| Formula | System | Theory | Remark | Result |
|---|---|---|---|---|
| surface reaction NiCl2* + SiCl3* ⟶ NiCl* + SiCl4* on the Si-terminated NiSi2(111) slab | - | optB88-vdW//rev-vdW-DF2 | this method puts whole depositions too far uphill | energy of reaction with all species adsorbed separately 0.26 eV |
| OSG (SiCOH) with one methyl group per Si atom (modeled as Si22C22O33H66) | reaction Si-CH3 + NH3 → Si-NH2 + CH4 of one molecule with one Si-CH3 bond, at one 1.83 Å bond picked as typical, with the attacked Si bonded to 3 O and 1 C, and the leaving C to 3 H and 1 Si at angles of 110°, 111° and 111° to the bond | r2SCAN on r2SCAN+rVV10 geometries | the same calculation in r2SCAN+rVV10 missed its lab check on reaction energies; the glass is a bond-switching model; the molecule splits at another bond first | net reaction energy (zero at infinitely separated molecule and glass, byproduct evolved as free gas, exothermic negative) -0.74 eV |
| MoO2(CH3)Br* + H* -> MoO2Br* + CH4* on Mo (321) | - | r2SCAN+rVV10//rev-vdW-DF2 | this method puts whole depositions too far uphill | energy of reaction with all species adsorbed separately 0.31 eV |
| cyclo[CCHCH(O)CHCHCH]* → cyclo[CCCH(O)CHCHCH]* + H* on Rh(211) | - | rev-vdW-DF2 | not checked against measurements | energy of reaction with all species adsorbed separately -0.42 eV |
| the reaction NH2* + O* → NH* + OH* on Ir(111) | - | rev-vdW-DF2 | not checked against measurements | energy of reaction with all species adsorbed separately 0.04 eV |
| reaction Ti(N(CH3)2)(NH2)(Cp)* → Ti(NH2)(Cp)* + N(CH3)2* on N/Ti-terminated TiN(100) | - | r2SCAN+rVV10//rev-vdW-DF2 | this method puts whole depositions too far uphill | energy of reaction with all species adsorbed separately 0.95 eV |
| amorphous Al2O3 with 7.2 OH/nm² | reaction O-H* + MoO2Cl2 → O-MoO2Cl* + HCl at a full inhibitor layer of ethanethiol (bound by EtSH + OH* → C2H5S* + H2O; 4.5 per nm²), 1.11 nm² cell | r2SCAN+rVV10 | not checked against measurements; one patch of a glass that a learned potential made; the slab has a lower form | ΔE_rxn (separated reactants → adsorbed products) -0.32 eV |
| dissociation of adsorbed Zr(CH2)(CH3) into adsorbed Zr(CH3) and CH2 on Si-terminated ZrSi2(021) (lattice parameters c < a < b) | - | optB88-vdW//rev-vdW-DF2 | this method puts whole depositions too far uphill | energy of reaction with all species adsorbed separately 0.26 eV |